Computed values

With r2SCAN, we obtain for triclinic Na4Ta3SbO12 in P-1, triclinic an energy relative to the composition-weighted average of NaTaO3 and NaSbO3 in their Pnma forms of -7.611 meV atom⁻¹.